Calculated properties

According to DFT-r2SCAN, Zr3TiFe2As3 (space group Amm2) has a ΔEf of -0.9 eV per atom.
At the vdW-DF level, ordered Cu2ZnSn0.5Ge0.5Se4 (space group Amm2) (remark: doubtful: it includes the strain energy of another functional's geometry) shows a ΔEf of -0.3 eV per atom.
At the DFT-PBEsol level, Mg2CdSe3 (space group Cc) shows a ΔEf of -1.0 eV per atom.
According to DFT-r2SCAN, AgSn4 (space group Ccce) has a ΔEf of 0.1 eV per atom.